At the DFT (PBEsol) level, the band of the symmetric N-H stretch of weakly hydrogen-bonded NH2 bonded to Hf and Si (one mode per cell) at the reacting site after the step N-HfCl3* + NH3 → N-HfCl2(NH2)* + HCl (earlier: HfCl4 binds at N-H and loses Cl as HCl) on (0001)-oriented β-Si$_3$N$_4$ with 6.0 NH$_2$ and 6.0 NH surface species per nm² (A$_{cell}$ = 1.5 nm²) (remark: the product may have lower forms) shows a mean internuclear distance r of the bonds taking part in the stretch of 1.024 angstrom.
At the rev-vdW-DF2 level, the band of the Si-O stretch of OH bonded to Si (mixed with the motion of the slab's own bonds; bend of OH bonded to Si; one mode per cell) at the reacting site after the step O-H* + Si2Cl6 → O-Si(SiCl3)Cl2* + HCl (SiCl3 = trichlorosilyl) on amorphous SiO2 with 4.1 OH per nm² (1.5 nm² cell) (remark: one small patch, and a learned potential made the glass; the product may have lower forms) shows a mean internuclear distance r of the bonds taking part in the stretch of 1.642 angstrom.
According to rev-vdW-DF2, the band of the Ge-H stretch of GeH bonded to Ge and two Si (2 modes per cell) at the reacting site after the step H* + H* → H2(g) (with one atom from each of two neighbouring top atoms that aren't dimerised (GeH-H and GeH-H); each site atom also has an outer H) on Si(001)-2x1 with a chemisorbed H layer (A$_{cell}$ = 2.4 nm²) (remark: the product may have lower forms) has a mean internuclear distance r of the bonds taking part in the stretch of 1.553 angstrom.
According to HSE06-D3(BJ), the band of the O-H stretch of hydrogen-bonded OH bonded to two Al (the 2nd highest in wavenumber of 3 such; one mode per cell) at the reacting site after the step O-H* + SiMe3Cl → O-SiMe3* + HCl on OH-terminated α-Al$_2$O$_3$(0001) with 15.3 bridging OH nm⁻² (A$_{cell}$ = 1.4 nm²) (remark: the product may have lower forms) has a mean internuclear distance r of the bonds taking part in the stretch of 0.957 angstrom.